compound & symmetry & system & functional & remark & result \\
\hline
Li2SrSe2 & P-3m1 & (11-20) surface, 12.9 Å film & LDA & - & electron affinity 2.4 eV \\
SrAu$_{2}$Sn$_{2}$ & P2$_{1}$/m & - & r2SCAN+SOC & doubtful: it includes the strain energy of another functional's geometry & formation energy -0.6 eV per atom \\
MgPb2S2Se & P3m1 & neutral Pb vacancy (next to 3 S and 3 Se), 24-atom cell, from the pure elements & MACE-MPA-0 (machine-learned potential) & - & formation energy 1.6 eV \\
BaEr2NiO5 & Immm & (100) surface, 5.5 Å film & GGA-PBEsol & doubtful & magnetic moment 0.5 μB per atom \\